First-principles data

InGaS2 (P4/mmm) | DFT (PBEsol) | E<sub>f</sub> -0.4 eV atom⁻¹
ScCu<sub>2</sub>InO<sub>4</sub> (C2/m), -0.75% biaxial strain in the (001) plane | DFT (PBEsol) | computed E<sub>g</sub> 1.2 eV
Li<sub>6</sub>CoMnN<sub>4</sub> (I222) | PET-OMat-S (machine-learned potential) | compression modulus 91 GPa
Mo<sub>4</sub>Te<sub>3</sub> (R-3m) | PBE+D3(BJ) | E<sub>f</sub> 0.3 eV atom⁻¹
WNbS<sub>2</sub>Se<sub>2</sub> (P3m1), -3% biaxial strain in the (0001) plane | PBE+D3(BJ) | average volume per atom 18 Å^3/atom
VNbO<sub>4</sub> (Cmmm), on the lattice of TaNbO4 | DFT (PBEsol) | magnetization M 0.3 μ_B/atom
HfZr<sub>3</sub>O<sub>8</sub> (P-4m2) | DFT (PBEsol) | average volume per atom 11 Å^3/atom
Ge3Sn (P-4m2) | r2SCAN meta-GGA | compression modulus 60 GPa